First-principles data

[GGA-PBEsol] Sn₄Ge₇Si (P3m1): E_form = 0.10 eV per atom
[HSE03] LiCd₂GaS₄ (I4̄2m), under biaxial strain of +3% in the (001) plane, other dimensions fixed: lowest optical phonon frequency at Γ (imaginary shown as negative) = 67.41 cm^-1
[PET-OMAD-S (machine-learned potential)] TlPbTeI (R3m) (remark: without LO-TO splitting): maximum zone-center phonon frequency (no LO-TO splitting) = 110 cm^-1
[HSE] Rb4HClBr2 (P2/m), -2% uniaxial strain along [001]: largest Cl–ligand distance in the first coordination shell = 3.306 angstrom, mean lateral strain ε_lat = 0.612 %
[LDA+U] SrMoSe₄ (I4₁/a) (remark: doubtful: the gap is so narrow that the bands may be inverted): CBM effective mass = 0.92 m_0
[r²SCAN] In7P2As2Sb3 (R3m), -1.2% uniaxial strain along [0001]: mean lateral strain ε_lat = 0.289 %
[GGA-PBEsol] Sc₂SbTe (P4/mmm) (remark: without LO-TO splitting): maximum zone-center phonon frequency (no LO-TO splitting) = 224 cm^-1
[PET-OMAD-S (machine-learned potential)] MgTiCu₄ (Cmmm): E_form = -0.09 eV per atom
[GGA-PBEsol] Sn₂AsS (R3̄m), under uniaxial strain of -3.6% in the [112̄0] direction (remark: without LO-TO splitting): maximum zone-center phonon frequency (no LO-TO splitting) = 164 cm^-1
[LDA] ZrPd2Cu (I4/mmm): E_form = -0.63 eV per atom
[r²SCAN+SOC] Au₅Cu (P6̄2m), at the lattice parameters of Au₅Ag: DOS near EF (about ±0.2 eV) = 0.304 states/eV per atom
[GGA-PBEsol] PdAu₂Zn (P4mm): elastic stiffness constant C13 = 159.1 GPa, elastic stiffness constant C33 = 177.6 GPa, elastic stiffness constant C44 = 57.21 GPa, orientationally averaged unscreened plasma frequency = 7.118 eV, bare in-plane plasma frequency ωp,ab = 6.698 eV, Drude plasma energy ħω_p along the c axis = 7.891 eV
[HSE] Cs₃TaS₂Po₂ (Fmm2) (remark: without LO-TO splitting): maximum zone-center phonon frequency (no LO-TO splitting) = 444 cm^-1
[rVV10] Re₂Se₃Te (P6̄m2): calculated band-gap energy = 0.00 eV
[r²SCAN] iron telluride (P6₃/mmc) (remark: doubtful): lowest optical phonon frequency at Γ (imaginary shown as negative) = 65.76 cm^-1
[HSE] La₃LuO₆ (P3m1), uniaxially strained by +3.6% along [0001], zero transverse strain: calculated band-gap energy = 5.32 eV
[HSE] BaCaCu₂P₂ (P3̄m1) (remark: without LO-TO splitting): maximum zone-center phonon frequency (no LO-TO splitting) = 259 cm^-1
[GW (G0W0 from r²SCAN)] BaCN2 (R-3m), +0.5% biaxial strain in the (0001) plane: calculated band-gap energy = 4.62 eV
[HSE] Pd₄SiGe₃ (Pmm2): average volume per atom = 20.1 Å³ per atom
[GGA-PBEsol] Au₃AgBi₂ (I4/mmm) (remark: without LO-TO splitting): maximum zone-center phonon frequency (no LO-TO splitting) = 141 cm^-1
[DSH] ScGaAlN₃ (P3m1), under biaxial strain of +1.5% in the (0001) plane, other dimensions fixed: calculated band-gap energy = 2.84 eV
[r²SCAN+SOC] LuZr₄ (I4/m): average volume per atom = 24.1 Å³ per atom
[HSE] Mg2Pb3S3Se2 (R-3m): average volume per atom = 24.0 Å³ per atom
[r²SCAN] CsLiMnTe₂ (I4̄m2), biaxial ε∥ = +0.8%, (001) plane (remark: not the ground state): maximum atom-resolved spin moment = 4.561 Bohr magnetons, strain energy = 0.554 meV per atom, avg. in-plane stress (+ = tension) = 0.332 GPa
[rVV10] Zn2Al2Se5 (P-3m1) (remark: without LO-TO splitting): maximum zone-center phonon frequency (no LO-TO splitting) = 440 cm^-1
[MACE-MPA-0 (machine-learned potential)] Mg₂RuSn (P6₃/mmc): arithmetic mean of the Voigt and Reuss shear moduli = 30.32 GPa, modulus of elasticity (Hill average) = 80.30 GPa, elastic stiffness constant C11 = 139.4 GPa, elastic stiffness constant C12 = 102.9 GPa, elastic stiffness constant C13 = 24.41 GPa, elastic stiffness constant C33 = 124.7 GPa
[PET-MAD-S 1.6 (machine-learned potential)] GaAlN₂ (Pmmn): average κL at 300 K = 14.82 W/m·K, average κL at 300 K (isotopically pure) = 14.89 W/m·K
[HSE] Ir₃PtRh₄ (R3̄m): calculated band-gap energy = 0.00 eV
[HSE03] Rh₂CdIn (P4/mmm): average volume per atom = 16.3 Å³ per atom
[r²SCAN] bismuth dioxide (C2/c), uniaxially strained by +3% along [001], zero transverse strain: ⟨dNN⟩ = 2.115 angstrom, d_min(O–first shell) = 2.097 angstrom, largest O–ligand distance in the first coordination shell = 2.352 angstrom
[EAM (force field)] Pt₄Ni (C2/m): average volume per atom = 14.2 Å³ per atom
[GGA-PBEsol] MgNi₂Ga (P4/mmm), at the lattice parameters of MgPd₂Ga: lowest optical phonon frequency at Γ (imaginary shown as negative) = 80.67 cm^-1